crystal & case & theory & remark & energy of the final state relative to the neutral dangling bond alone and NH3 in the gas [eV] \\
\hline
a Si dangling bond (backed by two Ge and one O) near the interface of HfO2/SiO2 on Si0.75Ge0.25(001) strained to Si & 0.4 Å into the Si0.75Ge0.25 from interface 4, the lower (001) face of Si0.75Ge0.25 against SiO2, total charge 0, reaction: Si• + NH3 → Si-NH2 + H & RPBE & one path at one site in one model; the bonds that change differ from those named; the end was held apart, and is no minimum; the released atom ends up bonded, not free; not checked against measurements & 0.65 \\
near-interface Si dangling bond with three O neighbours in SiO$_{2}$/Si(001) (model 3) & 3.6 Å into the amorphous SiO2 from interface 2, total charge 0, reaction: Si• + NH3 → Si-NH2 + H & HSE06 & one path at one site in one model; the bonds that change differ from those named; the products have a lower arrangement; not checked against measurements & -0.05 \\
AsGaIn≡As• near Al$_{2}$O$_{3}$ on As-terminated In$_{0.5}$Ga$_{0.5}$As(001) & 1.4 Å into the In0.5Ga0.5As from interface 2, the lower As-terminated (001) face of In0.5Ga0.5As against Al2O3, total charge 0, reaction: As• + NH3 → As-NH2 + H & LC-ωPBE & one path at one site in one model; the bonds that change differ from those named; the released atom ends up bonded, not free; the products have a lower arrangement; not checked against measurements & -0.51 \\
•Si≡SiO2 dangling-bond center close to the interface between SiO$_{2}$ and (110)-oriented Si$_{0.75}$Ge$_{0.25}$ biaxially strained to Si & 1.4 Å into the amorphous SiO2 from interface 1, total charge 0, reaction: Si• + NH3 → Si-NH2 + H & HSE06 & one path at one site in one model; the released atom ends up bonded, not free; an end point may not be fully relaxed; the path dips below its end; not checked against measurements & 0.01 \\
•Ge≡O3 defect near the GeO$_{2}$/Ge(001) interface & 3.7 Å into the amorphous GeO2 from interface 2, total charge 0, reaction: Ge• + NH3 → Ge-NH2 + H & HISS & one path at one site in one model; the bonds that change differ from those named; an end point may not be fully relaxed; the end is hardly a minimum; the products have a lower arrangement; not checked against measurements & 1.28 \\
a Si dangling bond (backed by three C) near the interface of SiO2 on the polar faces of 4H-SiC & 0.8 Å into the 4H-SiC from interface 1, the Si face, (0001), of 4H-SiC against SiO2, total charge 0, reaction: Si• + NH3 → Si-NH2 + H & r²SCAN+rVV10 & one path at one site in one model; an end point may not be fully relaxed; not checked against measurements & 1.65 \\